Simulation summary

compound, case, functional, average bond distance between Cd and the phosphoryl O of the ligand [Å], mean bond length from Cd to the ligand's alcohol OH [Å], mean Cd–O(water) bond distance [Å], number of H-bonds donated by the solute to the outer waters, number of hydrogen bonds donated to the solute by outer-shell water molecules
[Cd(C2H7O7P2)(H2O)4]+ in water, "octahedral, singlet, ligand bound by 1 alcohol OH and 1 phosphoryl O, protonated at coordinated alcohol O and phosphoryl O ×3; ligand, in any protonation state: 1-hydroxyethane-1,1-diphosphonate", B3LYP-D4/C-PCM with 12 explicit outer waters, 2.274, 2.417, 2.336, 9, 5